formula  system  theory  remark  shortest Pt-Pt distance in the cluster [Å]  shortest interatomic distance to O in the surface [Å]  Bader net charge on the supported cluster (positive = electron-deficient) [e]  net Hirshfeld spin moment of the cluster [μB]  E_adh (vs. isolated cluster at its as-adsorbed geometry, positive if bound) [eV]
Pt_4 cluster on the clean RuO₂(110) surface  lowest flat-lying form  PBEsol  the slab's magnetism may be an artefact  2.46  2.04  0.86  0.0  7.70